thermal atomic layer deposition of Mo on Mo(110) using Mo((CH3)3CN)2Cl2 followed by O3 (doses: 10 Pa for 2 s then 100 Pa for 10 s, with 5 s purges) was studied in a mean-field microkinetic model on RPBE//rev-vdW-DF2 (worse than guessing on published processes) (remark: this model missed its lab check; the model has no sink for the precursor's carbon, so any that stays limits growth; saturation is unsure, as dense layers rebuild the surface; no growth of Mo, with solid C favoured; that may be false, as this functional puts deposition too far uphill), where its net Mo growth per cycle (100 °C) equals 0.00 atoms/nm² and its net Mo growth per cycle (200 °C) equals 0.00 atoms/nm². the thermal ALD process for Mo3Si with MoCl5 as the first precursor and SiH2I2 as the second reactant on Si-terminated Mo3Si(110) (doses: 10 Pa for 2 s then 100 Pa for 10 s, with 5 s purges) was studied in a mean-field microkinetic model on r²SCAN+rVV10//rev-vdW-DF2 (worse than guessing on published processes) (remark: this model missed its lab check; some by-products' volatility is assumed; self-limited growth, off the film's composition; the amount may depend on the film's assumed reach), where its net Mo growth per cycle (300 °C) equals 0.17 atoms/nm², its net Si growth per cycle (300 °C) equals 0.35 atoms/nm², its net Mo growth per cycle (400 °C) equals 2.0 atoms/nm² and its net Si growth per cycle (400 °C) equals 3.9 atoms/nm². thermal ALD of MoSi2 on Si-terminated tetragonal MoSi2(112) from MoOCl4, then SiH4 (doses: 10 Pa for 2 s then 100 Pa for 10 s, with 5 s purges) was studied in a mean-field microkinetic model on r²SCAN+rVV10//rev-vdW-DF2 (worse than guessing on published processes) (remark: this model missed its lab check; some by-products' volatility is assumed; saturation is unsure, as dense layers rebuild the surface; no growth of MoSi2, with solid SiO2 favoured; that may be false, as this functional puts deposition too far uphill), where its net Mo growth per cycle (400 °C) equals 0.00 atoms/nm² and its net Si growth per cycle (400 °C) equals 0.00 atoms/nm².